First-principles data

Compound; Symmetry; System; Method; Remark; Theoretical minimum direct energy gap [eV]; experiment
C8H9BrN2O3; P-1; -; SCAN+rVV10; -; 3.616; -
xenon difluoride; I4/mmm; at 8 GPa; r2SCAN+D3(BJ); -; 2.399; -
C28H14Cl2N4; P-1; +2.25% biaxial strain in the (001) plane, other dimensions held; CAM-B3LYP; doubtful: the k-mesh, or the interpolation on it, may be too coarse; 1.766; -
SnO; I4/m; -; HSE; -; 1.784; SnO (P4/nmm): smallest direct gap 2.27 eV